Calculations on the gas-phase dissociative electron attachment e⁻ + Ru(PhEt)(C4H6) → Ru(PhEt)⁻ + 1,3-C4H6 (PhEt: ethylbenzene, ligand: butadiene) with r2SCAN-D4//ωB97X-D3(BJ) (remark: not checked against measurements) yield a thermochemical threshold energy at 0 K of 3.03 eV.
With r2SCAN-D4//ωB97X-D3(BJ), we obtain for the gas-phase dissociative ionization e⁻ + AlMeEt → AlEt⁺ + CH3 + 2 e⁻ (remark: not checked against measurements) a thermochemical threshold energy at 0 K of 9.30 eV.
Calculations on the gas-phase dissociative electron attachment e⁻ + furan → C4H3O (SMILES [c]1ccoc1) + H⁻ with ωB97M-V//ωB97X-D3(BJ) (remark: not checked against measurements) yield a thermochemical threshold energy at 0 K of 4.40 eV.
Calculations on the H-loss channel forming NH2CH2CH2NH⁻ in DEA to gaseous H2NCH2CH2NH2 (parent molecule: ethylenediamine) with CCSD(T)//ωB97X-D3(BJ) (remark: not checked against measurements) yield a thermochemical threshold energy at 0 K of 3.35 eV.
With B2GP-PLYP-D3(BJ)//ωB97X-D3(BJ), we obtain for the gas-phase electron–HfH2Cl collision process yielding the HfHCl⁺ fragment ion, a neutral H atom and 2 free electrons (remark: not checked against measurements) a thermochemical threshold energy at 0 K of 10.25 eV.
With r2SCAN-D4//ωB97X-D3(BJ), we obtain for the electron-attachment-induced cleavage of vapor-phase CF2BrCF2Br into neutral CF2BrCFBr and the atomic fluorine anion (parent molecule: 1,2-dibromotetrafluoroethane) (remark: not checked against measurements) a thermochemical threshold energy at 0 K of 1.44 eV.
Calculations on the gas-phase dissociative ionization e⁻ + TaO → Ta + O⁺ + 2 e⁻ with B2GP-PLYP-D3(BJ)//ωB97X-D3(BJ) (remark: not checked against measurements; includes a large, rough spin-orbit shift; an atom's spin-orbit lowering may be too small) yield a thermochemical threshold energy at 0 K of 21.70 eV.
With CCSD(T)//ωB97X-D3(BJ), we obtain for the gas-phase dissociative ionization e⁻ + MoF5 → MoF4⁺ + F + 2 e⁻ (remark: not checked against measurements; some of this molecule's thresholds have a large triples correction) a thermochemical threshold energy at 0 K of 13.54 eV.